Simulation summary

crystal, case, theory, remark, result
clean Cu(111), "reaction [C2H3O2]* + Ru(PhEt)(Et-chd) → [C2H3O2]Ru(PhEt)* + Et-chd (Ru(PhEt)(Et-chd) = (1-ethyl-1,4-cyclohexadiene)(ethylbenzene)ruthenium) at a full inhibitor layer of acetic acid (bound by AcOH → C2H3O2* + ½ H2; 6.7 per nm²), less one molecule per cell,, in-plane cell area 1.48 nm², pressure of the gas 10 Pa", transition-state theory on r2SCAN+rVV10, "not checked against measurements; from a constrained structure, not a true saddle; the products lie above the transition state; with estimated vibrations", "Arrhenius activation energy of the reaction from the adsorbed state at 250 °C 1.42 eV; log₁₀ of the Arrhenius prefactor for the surface reaction starting from the adsorbed state, in s⁻¹, at 250 °C 15.9; log10 of the surface reaction rate constant relative to the adsorbed state, k in s⁻¹, T = 250 °C 2.2; decadic logarithm of the reaction probability per incident molecule at 250 °C -15.5"
amorphous SiO2 with 4.1 OH/nm², "reaction O-H* + SiH2I2 → O-SiHI2* + H2 at a full inhibitor layer of (dimethylamino)trimethylsilane (bound by SiMe3(NMe2) + H* → SiC3H9* + C2H7N; 2.8 per nm²), 1.45 nm² periodic slab model", optB88-vdW//r2SCAN+rVV10, not checked against measurements; one patch of a glass that a learned potential made; the slab has a lower form, "apparent activation energy relative to the separated reactants 1.77 eV; ΔE‡ (from the adsorbed state) 2.34 eV; ΔETS, inhibited minus uninhibited surface, each at its best site 1.23 eV; energy of the adsorbed products relative to the separated reactants -0.53 eV; overall energy change of reaction from isolated reactants to isolated products -0.53 eV"
amorphous HfO2 with 6.7 OH per nm², "reaction MoO2Cl2 → MoO2Cl* + Cl* at a full inhibitor layer of bis(dimethylamino)dimethylsilane (bound by SiMe2(NMe2)2 + H* → SiC4H12N* + C2H7N; 1.7 per nm²), less one molecule per cell,, 1.19 nm² cell", r2SCAN+rVV10, not checked against measurements; in the adsorbed product the ligand only bridges to the surface; one patch of a glass that a learned potential made, energy of the adsorbed products relative to the separated reactants -1.64 eV
"β-Si3N4(0001) with 6.0 OH and 6.0 NH per nm², carrying the product of O-H* + Ru(EtCp)(NC4H4) → O-Ru(EtCp)* + pyrrole", "H2 adsorbed, 1.50 nm² periodic slab model", r2SCAN+rVV10, the slab has a lower form, "shortest H–Ru distance between the molecule and the surface (H in the molecule, Ru in the surface) 1.73 angstrom; adsorption-induced strain of the molecule's most stretched H–H bond 15 %; net molecular charge in the adsorbed state (Bader partitioning) -0.02 e"
NiAl(110) (clean surface), "reaction [C4H9S]* + Hf(NMe2)4 → NMe2* + [C4H9S]Hf(NMe2)3 (Hf(NMe2)4 = tetrakis(dimethylamido)hafnium) at a full inhibitor layer of butanethiol (bound by BuSH → C4H9S* + ½ H2; 6.5 per nm²), less one molecule per cell,, in-plane cell area 0.92 nm², pressure of the gas 10 Pa", transition-state theory on optB88-vdW//r2SCAN+rVV10, "not checked against measurements; a lower path may exist; a surface atom is drawn up, over an unknown barrier; an inhibitor lifts off the surface, over an unknown barrier; from a constrained structure, not a true saddle; the final products' energy is unknown; the reference layer relaxed to a lower form; with estimated vibrations", "log10 of the net rate per site in s⁻¹ at 150 °C, for this reaction in the absence of competing ones -26.8; log10 of the net rate per site in s⁻¹ at 250 °C, for this reaction in the absence of competing ones -23.0; log10 of the net rate per site in s⁻¹ at 350 °C, for this reaction in the absence of competing ones -20.4"
Si(100)-(2×1) with one Si–NH2 and one Si–H per dimer and all Si–NH2 sites along the same edge of the row, "reaction N-H* + HfCp(NMe2)3 → N-Hf(NMe2)3* + CpH (HfCp(NMe2)3 = (cyclopentadienyl)tris(dimethylamido)hafnium), 1.18 nm² periodic slab model", rev-vdW-DF2//r2SCAN+rVV10, r2SCAN+rVV10 missed its lab check on barriers; a higher saddle may lie on the way; crowded by its periodic images, ΔE‡ (from the adsorbed state) 1.49 eV; apparent activation energy relative to the separated reactants 0.82 eV
0.25 ML O(hcp)/Ru(0001) in the (2×2) phase, "tricarbonyl(trimethylenemethane)ruthenium adsorbed on a full inhibitor layer of aniline (bound by aniline → C6H6N* + ½ H2; 4.0 per nm²), less one molecule per cell,, 1.76 nm² periodic slab model", transition-state theory on optB88-vdW//r2SCAN+rVV10, not checked against measurements; with estimated vibrations, Arrhenius Ea for molecular desorption at 250 °C 1.03 eV; base-10 logarithm of the rate constant for desorption of the intact molecule in s⁻¹ at 150 °C 5.3; base-10 logarithm of the rate constant for desorption of the intact molecule in s⁻¹ at 250 °C 7.7; base-10 logarithm of the rate constant for desorption of the intact molecule in s⁻¹ at 350 °C 9.2
"4H-SiC(0001), with one H on each top Si atom", "reaction Si-H* + Hf(NEtMe)4 → Si-Hf(NEtMe)3* + HNEtMe (Hf(NEtMe)4 = tetrakis(ethylmethylamido)hafnium), 1.56 nm² cell, gas at 10 Pa", transition-state theory on r2SCAN+rVV10, this method missed its lab check on sticking probabilities; a lower path may exist; on the hexagonally stacked one of this polytype's two terraces; the saddle may be that of another motion, "Arrhenius activation energy of the reaction from the adsorbed state at 250 °C 1.83 eV; log₁₀ of the Arrhenius prefactor for the surface reaction starting from the adsorbed state, in s⁻¹, at 250 °C 10.2; log10 of the surface reaction rate constant relative to the adsorbed state, k in s⁻¹, T = 250 °C -7.5; log10 of the reverse rate constant in s⁻¹ at 250 °C 2.1; decadic logarithm of the reaction probability per incident molecule at 250 °C -21.2"
clean Rh(111), "reaction SiMe3(NMe2) → SiMe3* + NMe2* (SiMe3(NMe2) = (dimethylamino)trimethylsilane), 0.99 nm² periodic slab model", optB88-vdW//r2SCAN+rVV10, "r2SCAN+rVV10 missed its lab check on barriers; from a constrained structure, not a true saddle; its electronic state is in doubt; r2SCAN+rVV10's magnetism here may be an artefact", ΔE‡ (from the adsorbed state) 0.26 eV; apparent activation energy relative to the separated reactants -1.01 eV
amorphous Al2O3 with 7.2 × 10¹⁴ F atoms/cm², "HfCl4 adsorbed on a full inhibitor layer of aniline (bound by aniline → aniline*; 0.9 per nm²), 1.11 nm² periodic slab model", transition-state theory on HSE06-D3(BJ)//r2SCAN+rVV10, not checked against measurements; one patch of a glass that a learned potential made; the slab has a lower form; with estimated vibrations, Arrhenius Ea for molecular desorption at 250 °C 1.41 eV; base-10 logarithm of the rate constant for desorption of the intact molecule in s⁻¹ at 150 °C 1.4; base-10 logarithm of the rate constant for desorption of the intact molecule in s⁻¹ at 250 °C 4.6; base-10 logarithm of the rate constant for desorption of the intact molecule in s⁻¹ at 350 °C 6.7
TiN(100) (clean surface), "reaction [C4H10O3Si]H* + RuO4 → [C4H10O3Si]ORuO2(OH)* at a full inhibitor layer of butyltrihydroxysilane (bound by Si(nBu)(OH)3 → SiC4H11O3* + ½ H2; 5.6 per nm²), in-plane cell area 1.78 nm², pressure of the gas 10 Pa", transition-state theory on rev-vdW-DF2//r2SCAN+rVV10, not checked against measurements; with estimated vibrations, "Arrhenius activation energy of the reaction from the adsorbed state at 250 °C 1.09 eV; log10 of the surface reaction rate constant relative to the adsorbed state, k in s⁻¹, T = 250 °C 0.3; log10 of the reverse rate constant in s⁻¹ at 250 °C -5.5; decadic logarithm of the reaction probability per incident molecule at 250 °C -11.5"
clean Mo(110), "reaction MoCl5 → MoCl4* + Cl* at a full inhibitor layer of phenylphosphonic acid (bound by PhPO3H2 → PC6H6O3* + ½ H2; 2.0 per nm²), in-plane cell area 1.54 nm², pressure of the gas 10 Pa", transition-state theory on rev-vdW-DF2//r2SCAN+rVV10, "not checked against measurements; each molecule is taken to wait as the bound ion; from a constrained structure, not a true saddle; the inhibitors move aside, over an unknown barrier; with estimated vibrations", decadic logarithm of the reaction probability per incident molecule at 400 °C -0.1
clean W(110), "reaction [C4H9O3P]H* + MoF6 → [C4H9O3P]MoF5* + HF at a full inhibitor layer of butylphosphonic acid (bound by BuPO3H2 → PC4H10O3* + ½ H2; 5.4 per nm²), less one molecule per cell,, 1.48 nm² periodic slab model", optB88-vdW//r2SCAN+rVV10, not checked against measurements; the reference layer relaxed to a lower form, overall energy change of reaction from isolated reactants to isolated products -2.56 eV
a-WO3 surface (4.1 OH nm⁻²) representing the native oxide of tungsten, "reaction Ru(chd)(CO)3 → Ru(chd)(CO)2* + CO (Ru(chd)(CO)3 = tricarbonyl(1,3-cyclohexadiene)ruthenium), 1.46 nm² periodic slab model", r2SCAN+rVV10, one patch of a glass that a learned potential made, Bader net atomic charge of the reacting O at the saddle point -0.93 e; Bader net atomic charge of the reacting Ru at the saddle point 0.85 e; Bader net atomic charge of the reacting C at the saddle point 1.17 e
Si0.5Ge0.5(100)-(2×1) slab with one H adsorbed on each atom of the surface dimers, "reaction Si-H* + MoF6 → Si-F* + MoHF5, 1.22 nm² periodic slab model", r2SCAN+rVV10, not checked against measurements; one random arrangement of the alloy, energy of the adsorbed products relative to the separated reactants -0.26 eV; overall energy change of reaction from isolated reactants to isolated products 0.27 eV; E_des of the gaseous product 0.53 eV
amorphous MoO3 with 4.1 OH/nm² (model of the native oxide on Mo), "tricarbonyl(trimethylenemethane)ruthenium adsorbed on a full inhibitor layer of ethanol (bound by EtOH + OH* → C2H5O* + H2O; 3.4 per nm²), in-plane cell area 1.46 nm², pressure of the gas 10 Pa", transition-state theory on rev-vdW-DF2//r2SCAN+rVV10, not checked against measurements; one patch of a glass that a learned potential made; with estimated vibrations, "log10 θeq of the intact molecule at 250 °C, neglecting reactions -9.0"